DFT results

According to PBEsol ΔSCF on r²SCAN+rVV10 geometries, a C atom (bonded to 3 C and Mg; one of 2 alike) of intact adsorbed Mg(EtCp)2 on SiO2(101) (α-cristobalite, single SiOH: 4.9 nm⁻²) (coverage 0.61 per nm²) (remark: not checked against measurements) has a core-level C 1s binding-energy shift (relative to C bonded to 3 C and Mg in gaseous Mg(EtCp)2) of -0.99 eV.